First-principles data

substrate-free ZrO2 film 8 cation layers thick, cut parallel to the (011) plane of the monoclinic P21/c crystal, biaxial strain ε = -3%, bare surfaces by one-shot HSE06 on r2SCAN+rVV10 orbitals and geometries (remark: not checked against measurements; the k-mesh can miss a band edge) -> average ionization potential of the two surfaces 8.00 eV, mean electron affinity of the two faces 2.53 eV, calculated band gap E_g (counting any surface states) 5.47 eV
vacuum-separated HfO2 (101) slab containing 4 cation planes and constructed from the tetragonal structure (space group P42/nmc), indices defined for lattice constants 3.6, 3.6, 5.2 Å, nothing adsorbed by r2SCAN+rVV10 (remark: the same calculation in HSE06 missed its lab check; the k-mesh can miss a band edge) -> ionisation energy from the bulk band edge (mean of both faces) 7.69 eV
Pca2_1 Hf0.5Zr0.5O2 (010) slab in vacuum (6 cation layers), P along c, Hf and Zr ordered on alternate planes, 2 NH substituted for as many O per 27 Å² on each face by r2SCAN+rVV10 (remark: not checked against measurements; sensitive to the arrangement of H; the k-mesh can miss a band edge) -> average ionization potential of the two surfaces 5.64 eV, mean electron affinity of the two faces 1.93 eV, calculated band gap E_g (counting any surface states) 3.71 eV
self-supporting (112)-cut sheet of tetragonal anatase (I41/amd) TiO2 made up of 6 layers of cations, H2O coverage of 4 per 29 Å² on each side by HSE06 on r2SCAN+rVV10 geometries (remark: this method missed its lab check; some molecules are loosely bound and turn easily; sensitive to the arrangement of H; the k-mesh can miss a band edge) -> ionisation energy from the bulk band edge (mean of both faces) 8.07 eV
8-cation-layer α-Al2O3(10-10) slab (corundum, R-3c) in vacuum, indices defined for lattice constants 4.8, 4.8, 13.0 Å, nothing adsorbed by r2SCAN+rVV10 (remark: not checked against measurements; the k-mesh can miss a band edge) -> average ionization potential of the two surfaces 7.23 eV, mean electron affinity of the two faces 2.69 eV, calculated band gap E_g (counting any surface states) 4.54 eV
a free-standing (100) film of 6 cation layers cut from rock salt (Fm-3m) ZnO, bare by HSE06 on r2SCAN+rVV10 geometries (remark: this method missed its lab check; the k-mesh can miss a band edge) -> ionisation energy from the bulk band edge (mean of both faces) 5.96 eV